According to r2SCAN+rVV10, AmKSe2 (R-3m, rhombohedral) has a resistivity times mean free path along worst axis of 219 ×10⁻¹⁶ Ω m² and a spin polarisation of current of 100 %.
At the HSE06 level, In2O6W (P2/c, monoclinic) shows a calculated least direct gap of 4.09 eV, a calculated band gap with spin-orbit coupling of 3.87 eV and a calculated least direct gap with spin-orbit coupling of 4.07 eV.
According to r2SCAN, Sr2InSi2 (Cmmm) has a states at the Fermi level per eV per atom of its element (Sr 4d) of 0.37, a states at the Fermi level per eV per atom of its element (In 5s) of 0.085, a states at the Fermi level per eV per atom of its element (In 5p) of 0.45 and a states at the Fermi level per eV per atom of its element (Si 3p) of 0.28.
At the r2SCAN level, Cu3S2Sb (C2/m, monoclinic) shows a nearest neighbours (Cu–S) of 2.22 Å and a nearest neighbours (Cu–Sb) of 2.56 Å.